Simulation summary

Calculations on LiHg2TlSe2O2 (space group C2) with DFT-PBEsol yield a softest optical mode frequency at q = 0 (negative if unstable) of 35.35 cm^-1.

Calculations on ordered Cd0.75Hg0.25S0.5Se0.5 (space group R3m) with HISS yield a calculated VBM–CBM gap of 1.37 eV.

Calculations on CdZn3S4 (space group P-4m2) (on the lattice of CdZn3Se4) with DFT-HSE06 yield an average nearest-neighbor distance of 2.497 Å and a mean distance between the sulfur site and the 4 closest atoms of 2.518 Å.

Calculations on Zr3Cu (space group P4/mmm) with PET-OMat-S (machine-learned potential) yield a volume per atom of 20.3 Å³/atom.

Calculations on RuNiCu (space group I4mm) with DFT-r2SCAN yield a resistivity ρ at 300 K of 19.0 μΩ-cm.

Calculations on D03 Fe3Ga (pressure: 6 GPa) with WC yield a net magnetization of 1.50 Bohr magnetons per atom.

With MACE-MPA-0 (machine-learned potential), we obtain for ZrFe4Au (space group F-43m) ((001)-plane biaxial strain: -1.5%) a volume per atom of 14.0 Å³/atom.

With DFT-HSE06, we obtain for Ta2O5 (space group Pmmn) ((001)-plane biaxial strain: -2%) a calculated VBM–CBM gap of 4.16 eV. Measurements on unstrained Ta2O5 (phase not stated) find a band gap of 4.0 eV.

With PET-OMat-S+D3(BJ) (machine-learned potential), we obtain for K2PdS2 (space group Immm) a volume per atom of 23.5 Å³/atom.

With MACE-MPA-0 (machine-learned potential), we obtain for Ti3Fe3Ir3In2Ga (space group Imm2) a G_VRH of 60.09 GPa, a VRH-averaged elastic modulus E of 160.5 GPa, a maximum phonon frequency at Γ (simulation cell) of 229.1 cm^-1, a mixing energy relative to TiFeIrGa and TiFeIrIn in the F-43m structure of 8.102 meV atom⁻¹, a Poisson's ratio from the Hill-averaged bulk and shear moduli of 0.335 and a longitudinal sound speed in the polycrystalline material of 4.672 km s⁻¹.

With optB88-vdW, we obtain for ordered TlCd0.5Zn0.5F3 (space group P4/mmm) a bulk modulus of 79 GPa.

Calculations on MgZn2SSe2 (space group Imm2) with DFT (LDA) yield a calculated direct gap E_g,dir of 1.536 eV.